DFT results

Compound	Space group	Functional	Remark	Result
Ni5PtCo2	I4/mmm	PET-OMat-S (machine-learned potential)	-	ΔH<sub>f</sub> -0.01 eV atom⁻¹
stannite Cu<sub>2</sub>CdSiTe<sub>4</sub>	-	GW (G0W0 from HSE06)	-	calculated direct band gap 1.279 eV
NbTiAl<sub>10</sub>	P312	DFT (PBEsol)	-	DOS within ~0.4 eV of E<sub>F</sub> 0.639 states/eV per atom
WPd<sub>4</sub>	I4/m	MACE-MPA-0 (machine-learned potential)	without LO-TO splitting	highest phonon wavenumber at q = 0 (without LO–TO splitting) 200 cm-1